Calculated properties

| crystal | symmetry | system | method | result | measured |
|---|---|---|---|---|---|
| NaLiS | P4/nmm | - | HSE06 | computed minimum vertical gap between the valence and conduction bands 4.21 eV | - |
| LaIr2O6 | P-31m | (0001) surface | r²SCAN | E_vac − E_F 4.92 eV | - |
| PbO2 (lead dioxide) | I-42d | - | HSE06 | computed E_g 1.79 eV | PbO2 (β, P42/mnm): optical gap 1.7 eV |
| BaLa2O4 | Fd-3m | - | HSE06 | average volume per atom 20.5 Å^3/atom | - |